Computed values

According to r2SCAN ΔSCF on r2SCAN+rVV10 geometries, an N atom (in C2H6N; bonded to 2 C, and to Ge of the surface) of the adsorbed product of the step SiMe3(NMe2) → SiMe3* + NMe2* on bare Ge(100) p(2×2) surface with tilted dimers (surface concentration Γ = 0.78 nm⁻²) (remark: not checked against measurements; the product may have lower forms) has a N 1s core-level shift relative to N bonded to 2 C and one Si in gas-phase SiMe3(NMe2) of -1.25 eV, an initial-state component of the N 1s chemical shift with respect to N with one Si and 2 C neighbours in N,N-dimethyltrimethylsilylamine vapour of 1.07 eV and a N 1s XPS shift, final-state part (ref. N bonded to 2 C and 1 Si in SiMe3(NMe2) gas) of -2.32 eV.
At the r2SCAN+rVV10 level, Pca2₁ HfO$_{2}$ with 6.25% Ca on cation sites, compensated by vacancies on 3.12% of O sites (Hf$_{30}$Ca$_{2}$O$_{62}$ SQS (one configuration), (111) film, in-plane strain -2% biaxial, single domain, long axis labelled 1, polarization axis labelled 3 with its sense taken from the fluorite parent) (remark: not checked against measurements) shows a piezoelectric stress coefficient e$_{33}$ of -1.61 C/m², a piezoelectric stress coefficient e$_{31}$ of -0.86 C/m², a piezoelectric stress coefficient e$_{32}$ of -1.59 C/m², a piezoelectric stress coefficient e$_{15}$ of -0.15 C/m² and a piezoelectric stress coefficient e$_{24}$ of 0.55 C/m².
According to HSE06-D3//r2SCAN+rVV10, acetylacetone (enol) adsorbed on amorphous SiO2 with 4.1 OH per nm² (molecularly adsorbed at 0.69 per nm²) (remark: the same calculation in r2SCAN+rVV10 missed its lab check; one small patch, and a learned potential made the glass; the surface is metastable, as it has a lower form) has an adsorption energy E$_{ads}$ (negative = exothermic) of -1.19 eV.
According to r2SCAN+rVV10, a 3-atom Rh cluster on bare Ti-terminated TiN(111) (lowest-energy structure found, unreacted with the surface) (remark: this method missed its lab check; the program warned about an electronic state; the slab's magnetism may be an artefact) has an island binding energy per atom with respect to well-separated adatoms (> 0 if bound) of 0.17 eV and an energy cost of splitting off one atom as an isolated adatom of 0.31 eV.
According to DFT-r2SCAN, PtAl2 in Fm-3m (fluorite-type structure, in tension along [111], other stresses relaxed) (remark: past the first instability in r2SCAN) has a lowest vibrational frequency of a small supercell strained 17.5% in tension (rigid translations removed, imaginary shown as negative) of -0.71 THz and a lowest vibrational frequency of a small supercell strained 27.5% in tension (rigid translations removed, imaginary shown as negative) of -3.24 THz.
At the r2SCAN+rVV10 level, a Mo atom (in Cl2HMoO2; bonded to 2 O, H and 2 Cl, and to Si of the surface) of reacted MoO2Cl2 (split into Cl2MoO (on H and Si) and O (on Si)) on hydrogen-passivated Si(111) surface with one H per outermost Si atom (surface concentration Γ = 0.87 nm⁻²) (remark: other products may be lower) shows a smallest bonded Mo–O distance of 1.65 angstrom, a longest Mo–O bond of 2.23 angstrom, a Mo-H bond distance of 1.80 angstrom, a smallest bonded Mo–Cl distance of 2.34 angstrom, a longest Mo–Cl bond of 2.36 angstrom and a Mo–Si bond length to the surface of 2.61 angstrom.
According to LAK on r2SCAN geometries, an In atom (bonded to 5 O; 3.30 Å from the defect) at interstitial H (charge +1; as a hydroxyl; nearest metals Zn at 2.3 Å, Ga at 2.4 Å, Zn at 2.7 Å, In at 2.8 Å and Ga at 2.9 Å) in amorphous In-Ga-Zn oxide (In:Ga:Zn = 3:1:2) (remark: such values missed their lab check, which had only other elements; a learned potential made the glass) has a C_Q(¹¹⁵In) of -284 MHz.
According to r2SCAN on r2SCAN+rVV10 geometries, a C atom (bonded to 3 H and C) of intact adsorbed EtSH on Ir(111) surface with a 1/4 ML (2×2) oxygen overlayer in fcc hollow sites (surface concentration Γ = 0.98 nm⁻²) has a ground-state q$_{Bader}$(C) of 0.00 e.
According to PBE0-D3(BJ)/SMD//B3LYP-D4, the reaction of aqueous HF plus H$_{3}$O⁺ that breaks the Ti–N bond in a TiF$_{3}$-NH$_{2}$ cluster representing the oxidized surface of titanium nitride (pathway with the new ligand coordinating to the metal first, 3 additional explicit waters, preformed etchant complex at 1 mol/L) (remark: this method missed its lab check; includes the metal's uptake of water; the metal may hold too few waters) has a G(reactant complex) − G(separated reactants) at 25 °C of -85.6 kJ mol⁻¹, a relative Gibbs energy of TS1 (Ti-F bond forming and H transfer, 25 °C, separated reactants taken as zero) of -50.4 kJ mol⁻¹, a Gibbs free energy of the intermediate (bond intact, new non-water ligand on the metal) relative to the separated reactants at 25 °C of -111.0 kJ mol⁻¹, a free-energy change from the separated reactants to the second transition state (Ti–N bond scission accompanied by hydrogen transfer) at 25 °C of -48.6 kJ mol⁻¹ and a free energy of the product complex with respect to the isolated reactants at 25 °C of -156.1 kJ mol⁻¹.
At the r2SCAN + Boltzmann transport with a constant mean free path level, Al$_{3}$Ir in P6$_{3}$/mmc (structure optimized with r2SCAN) (remark: this method missed its lab check; a component's sign depends on the scattering that is assumed; the bands' parts of the mean Hall coefficient nearly cancel, so unequal scattering could change even its sign) shows an ordinary Hall effect (OHE) coefficient in a weak a-axis magnetic field at 295 K (negative for electrons) of -2.28 ×10⁻¹⁰ m³/C, an ordinary part of the weak-field Hall coefficient at 295 K for H//c (R$_{H}$ < 0 if electron-like) of 10.7 ×10⁻¹⁰ m³/C and a low-field ordinary Hall constant at 295 K, averaged over field directions (positive if hole-like) of 2.06 ×10⁻¹⁰ m³/C.
According to DFT-r2SCAN, Cu migration by the vacancy mechanism in NiSi in Pnma (on Ni's site, paired with a vacancy of Ni, axes b < a < c) (remark: not checked against measurements) has a solute–vacancy binding energy (positive = attractive) of 0.12 eV.
According to DFT-r2SCAN, a free-standing 1.55 nm diameter [110] nanowire of Al3Sc in Pm-3m (64 atoms per repeat, as Al48Sc16) has a fractional coordination loss 1 − ⟨Z⟩/Z$_{bulk}$ of the ideal cut (neighbors within 3.47 Å) of 17 % and a ratio of undercoordinated to total atoms N$_{uc}$/N$_{tot}$ for the ideal bulk truncation of 53 %.
According to r2SCAN-D4//ωB97X-D3(BJ), the dissociative attachment process e + NHCl$_{2}$ → Cl⁻ + NHCl in the gas phase (remark: not checked against measurements) has a thermochemical onset at 0 K of -1.70 eV.
According to DFT-r2SCAN, sp²-bonded amorphous BN with a single Sn interstitial (charge state +2, averaged over the lowest-energy site in each cell) (remark: the glass is a bond-switching model) has a Bader effective charge of Sn, positive for electron loss of 1.30 e and a M$_{tot}$ of 0 Bohr magnetons.
At the LAK on r2SCAN geometries level, a Ga atom (bonded to 4 O at 1.83 to 1.88 Å) in amorphous Ga-Zn oxide (Ga:Zn = 1:1) (defect-free, quenched sample 2) (remark: such values missed their lab check; a learned potential made the glass) shows a ⁷¹Ga quadrupole coupling constant (C_Q) of 13.7 MHz.
At the r2SCAN + T-matrix and Boltzmann transport level, P on As's site in zinc-blende AlAs in F-43m (neutral, 1e20 defects/cm³) (remark: this method missed its lab check) shows a drop in κ$_{lat}$ at T = 300 K of 36 % and an added lattice thermal resistivity Δ(1/κ$_{L}$) at 300 K of 5.7 m K/kW.
According to LAK with a full core hole on r2SCAN geometries, an O atom (neighbours Zn at 1.85 Å (which has 4 O), Zn at 1.92 Å (4 O), In at 2.08 Å (6 O)) in amorphous InGaZnO4 (cooled at 270 K/ps) (defect-free, quenched sample 2, 1 eV broadening, energy scale calibrated to ZnO's measured peak) (remark: such values missed their lab check; a learned potential made the glass) has an O K-edge absorption threshold (taken at a cross-section of 0.25 Mb) of 531.43 eV, an absorption-weighted mean photon energy ⟨E⟩ at the O K edge from 528 to 548 eV of 538.68 eV, an O K-edge XANES peak energy (peak 1 of 4) of 533.0 eV, an O K-edge absorption peak energy (2nd of 4 peaks) of 537.5 eV, a position of the 3rd of 4 oxygen K-edge X-ray absorption peaks of 542.1 eV and an energy position of peak 4 of 4 in the O K-edge X-ray absorption near-edge structure of 544.3 eV.
At the ωB97M-V//ωB97X-D3(BJ) level, the gas-phase dissociative ionization e⁻ + MgCp(SH) → MgCp + SH⁺ + 2 e⁻ (remark: not checked against measurements) shows a thermochemical onset at 0 K of 14.12 eV.
According to DFT-r2SCAN, an interstitial F atom in palladium silicide in P$\bar{6}$2m (most stable position, F coordination: 1 Si, F source: F$_{2}$(g)) (remark: not checked against measurements) has a solution energy without ZPE correction of -1.31 eV and a solution energy E$_{sol}$ including zero-point energy of -1.29 eV.
According to transition-state theory on optB88-vdW//r2SCAN+rVV10, MoCl5 adsorbed on a full inhibitor layer of aniline (bound by aniline → C6H6N* + ½ H2; 4.3 per nm²) on bare NiAl(110) (0.92 nm² cell) (remark: not checked against measurements; the adsorbed precursor is ionized, so this holds only at about one per cell; with estimated vibrations) has an Arrhenius E$_{des}$ for intact molecular desorption at 400 °C of 0.77 eV, a log10 of the rate coefficient for molecular desorption in s⁻¹ at 250 °C of 9.4, a log10 of the rate coefficient for molecular desorption in s⁻¹ at 400 °C of 11.1 and a log10 of the rate coefficient for molecular desorption in s⁻¹ at 550 °C of 12.1.
At the DFT-PBEsol level, monoclinic (P21/c) ZrO2 with Ge on 6.25% of the cation sites, with the dopants filling adjacent cation planes in turn, normal to the polar phase's c axis (stress-free, Zr30Ge2O64 cell) (remark: not checked against measurements) shows a smallest of the three pseudocubic lattice parameters of 5.114 angstrom, an intermediate pseudocubic lattice parameter of 5.159 angstrom and a longest pseudocubic lattice parameter of 5.324 angstrom.
At the DFT-HSE06 level, YCu2Si2 in I4/mmm (remark: not checked against measurements) shows a spin-summed Fermi surface area of 18.6 Å⁻², a ⟨v$_{F}$⟩ of 9.51 ×10⁵ m/s and a density of states at the Fermi level of 0.203 states/(eV atom).
At the r2SCAN on r2SCAN+rVV10 geometries level, a freestanding (112)-oriented tetragonal ZrO$_{2}$ (P42/nmc) thin film with a thickness of 8 cation layers (hkl in the 3.6 × 3.6 × 5.2 Å cell setting, 5 H$_{2}$O/37 Å² adsorbed on each face) (remark: the same calculation in r2SCAN+rVV10 missed its lab check; it may have no barrier to the lower form; only metastable) shows a specific surface energy (mean of both faces, relative to the crystal and free H2O at 0 K) of -0.78 J m⁻² and a [E(slab + n H$_{2}$O) − E(bare slab) − n E(H$_{2}$O)]/n of -1.151 eV.
At the r2SCAN+rVV10 level, Pca2₁ ZrO$_{2}$ with 6.25% Mg on cation sites, compensated by vacancies on 3.12% of O sites ((111) film, 0% epitaxial strain, one Zr$_{30}$Mg$_{2}$O$_{62}$ SQS supercell) (remark: not checked against measurements) shows an a-axis lattice parameter of 5.235 angstrom, a unit-cell dimension along the b axis of 5.046 angstrom and a unit-cell parameter c of 5.101 angstrom.
According to RPBE//rev-vdW-DF2, atomic bromine adsorbed on molybdenum (110) with boron preadsorbed at 23.2 atoms/nm² (supercell area of 1.12 nm²) (remark: the same calculation in rev-vdW-DF2 missed its lab check on clean surfaces) has an E$_{ads}$ (negative if bound) of -2.21 eV and a shift in adsorption energy vs. the clean surface (positive if weaker) of 1.24 eV.
At the transition-state theory on PBE0-D3(BJ)//ωB97M-V level, the gas-phase reaction Hf(OMe)3(OEt) → HfH(OMe)3 + MeCHO (remark: not checked against measurements; the saddle lies below the separated products) shows a log10 of the high-pressure-limit unimolecular rate constant k∞ in s⁻¹ at 200 °C of -9.7, a log10 of the high-pressure-limit unimolecular rate constant k∞ in s⁻¹ at 300 °C of -5.6 and a log10 of the high-pressure-limit unimolecular rate constant k∞ in s⁻¹ at 400 °C of -2.7.
At the PBE0-D3(BJ)//ωB97X-D3(BJ) level, the gas-phase dissociative ionization e⁻ + GaCl3(py) → GaCl3 + pyridine⁺ + 2 e⁻ (py: pyridine) (remark: not checked against measurements) shows a thermochemical onset at 0 K of 10.43 eV.
According to r2SCAN on r2SCAN+rVV10 geometries, intact adsorbed H2 on clean W(110) (surface concentration Γ = 0.88 nm⁻²) (remark: partly dissociated, with a bond stretched by over 18%; at best metastable, as a reacted form is lower) has a Φ (with adsorbate) of 4.73 eV.
At the ωB97M-V//ωB97X-D3(BJ) level, the dissociative attachment process e + SiCl(NH$_{2}$) → Cl⁻ + Si(NH$_{2}$) in the gas phase (remark: not checked against measurements) shows a thermochemical onset at 0 K of 1.02 eV.
According to r2SCAN+rVV10, one HF molecule in BPSG dielectric containing three boron and two phosphorus atoms per 14 silicon atoms (represented by Si$_{28}$B$_{6}$P$_{4}$O$_{75}$) (remark: not checked against measurements; the glass is a bond-switching model; for the intact gas, which may also react with the glass) has an energy of solution at the energetically preferred site (w.r.t. the free gas, negative means bound, median of 5 model cells) of -0.71 eV and a dissolution energy at the most favorable site including zero-point energy (referenced to the free gas, negative for binding, median across 5 cells) of -0.64 eV.
According to DFT-HSE06, interstitial C in beta-Si3N4 in P63/m (in its lowest form at each charge) (remark: the supercell may bias an open shell's anisotropy; not checked against measurements) has a lowest of the three principal elastic dipole components, charge -1, Fermi level pinned to the VBM (positive = lattice dilation) of 1.4 eV, a middle principal elastic dipole moment at charge -1, Fermi level at VBM (sign convention: positive expands the crystal) of 7.6 eV and a largest elastic dipole eigenvalue at charge -1, Fermi energy at the valence-band maximum (positive if the lattice expands) of 14.2 eV.
At the scalar-relativistic r2SCAN level, an isolated neutral Mg–In atom pair (lowest electronic state found, classical scattering, repulsive part of the potential, vs. center-of-mass energy) (remark: not checked against measurements) shows a momentum-transfer cross section at 100 eV of 3.71 Å², a momentum-transfer cross section at 300 eV of 2.25 Å², a momentum-transfer cross section at 1000 eV of 1.10 Å² and a momentum-transfer cross section at 3000 eV of 0.524 Å².